Task: estimate the r²SCAN result for Y3TaN4 [Cmmm] (on the lattice of Sc3TaN4).
Answer: N(E) within ~0.2 eV of E_F 0.181 states/eV per atom

Q: What does WC+SOC give for L10 VIr?
A: The N(E) within ~0.2 eV of E_F is 1.098 states/eV per atom and the average v_F is 4.309 10⁵ m/s.

Q: What does LDA give for orthorhombic CoB [Pnma] ((001) in-plane biaxial strain of -0.8%)?
A: The N(E) within ~0.2 eV of E_F is 0.198 states/eV per atom.

Task: estimate the HSE result for tetragonal YCu3P [I4mm] (with the lattice vectors of YRh3P).
Answer: N(E) within ~0.2 eV of E_F 0.287 states/eV per atom

Task: estimate the TM result for rhombohedral NbRu3Si4 [R3] (with the lattice vectors of NbCo3Si4).
Answer: N(E) within ~0.2 eV of E_F 0.483 states/eV per atom

Task: estimate the PBEsol+SOC result for rhombohedral CaCrF6 [R-3m] (with the lattice vectors of SrCrF6).
Answer: N(E) within ~0.2 eV of E_F 0.829 states/eV per atom, max. atomic spin moment m_s 1.923 μB and magnitude of the largest atomic orbital magnetic moment 0.129 μB

Q: What does r2SCAN-L give for trigonal Zr3S4Te2 [P-3m1] ((0001) in-plane biaxial strain of -0.5%)?
A: The N(E) within ~0.2 eV of E_F is 0.231 states/eV per atom.

Q: What does HSE give for monoclinic Au4AgIn [C2/m]?
A: The N(E) within ~0.2 eV of E_F is 0.260 states/eV per atom.

Q: What does BEEF-vdW give for orthorhombic La2NiGe3 [Pmm2]?
A: The N(E) within ~0.2 eV of E_F is 0.494 states/eV per atom.

Q: What does TPSS give for BaPdAgCd [R3m]?
A: The N(E) within ~0.2 eV of E_F is 0.453 states/eV per atom and the average v_F is 6.091 10⁵ m/s.

Task: estimate the GGA-PBEsol result for Sr2Mg2PdPtSi4 [C222].
Answer: N(E) within ~0.2 eV of E_F 0.323 states/eV per atom

Q: What does rSCAN give for rhombohedral Ca2AuB [R3m] (with the lattice vectors of Ca2IrB)?
A: The N(E) within ~0.2 eV of E_F is 0.694 states/eV per atom.

Task: estimate the HISS result for cubic RhSn2 [Fm-3m] ((001) in-plane biaxial strain of +2%).
Answer: N(E) within ~0.2 eV of E_F 0.293 states/eV per atom, average v_F 10.30 10⁵ m/s, ΔE vs. the undeformed cell 8.609 meV/atom and mean in-plane stress (negative in compression) 3.193 GPa

Task: estimate the HISS result for tetragonal TiZn [P4/nmm] (with the lattice vectors of TiAg).
Answer: N(E) within ~0.2 eV of E_F 0.649 states/eV per atom

Task: estimate the HSE12s result for Si5C [Imm2] (at 6 GPa).
Answer: N(E) within ~0.2 eV of E_F 0.027 states/eV per atom

Task: estimate the M06-SX result for Ta3W [P2/m].
Answer: N(E) within ~0.2 eV of E_F 0.651 states/eV per atom and average v_F 6.778 10⁵ m/s